First-principles data

r2SCAN + harmonic transition-state theory gives a Si dangling bond (backed by three Si, a model of the Pb1 centre) near the interface of SiO$_2$ layer on Si(001) (model no. 2) (1.1 Å into the Si from interface 2, total charge 0, reaction: Si• + H2O → Si-OH + H) (remark: one path at one site in one model; the released atom ends up bonded, not free; only H's modes are counted; no tunnelling; not checked against measurements) a ratio of forward rate constants for H and D, k$_f$(H)/k$_f$(D), at 125 °C of 6.4, a ratio of forward rate constants for H and D, k$_f$(H)/k$_f$(D), at 400 °C of 3.1, a k$_H$/k$_D$ for the reverse reaction at 125 °C of 2.0 and a k$_H$/k$_D$ for the reverse reaction at 400 °C of 1.7.
r2SCAN + harmonic transition-state theory predicts that missing O atom near the interface of amorphous La$_2$O$_3$ with amorphous SiO$_2$ (5.9 Å into the amorphous SiO2 from interface 1, total charge 0, reaction: Si-Si + H2O → Si-OH + H-Si) (remark: one path at one site in one model; only H's modes are counted; no tunnelling; not checked against measurements) has a ratio of forward rate constants for H and D, k$_f$(H)/k$_f$(D), at 125 °C of 4.3, a ratio of forward rate constants for H and D, k$_f$(H)/k$_f$(D), at 400 °C of 2.6, a k$_H$/k$_D$ for the reverse reaction at 125 °C of 2.3 and a k$_H$/k$_D$ for the reverse reaction at 400 °C of 1.8.
r2SCAN + harmonic transition-state theory predicts that an O3≡Si• dangling bond near the SiO$_2$/Si$_{0.5}$Ge$_{0.5}$(001) interface, with the Si$_{0.5}$Ge$_{0.5}$ pseudomorphically strained to Si (3.6 Å into the amorphous SiO2 from interface 2, total charge 0, reaction: Si-F + H2O → Si-OH + HF) (remark: one path at one site in one model; only H's modes are counted; no tunnelling; not checked against measurements) has a ratio of forward rate constants for H and D, k$_f$(H)/k$_f$(D), at 125 °C of 3.8 and a ratio of forward rate constants for H and D, k$_f$(H)/k$_f$(D), at 400 °C of 2.4.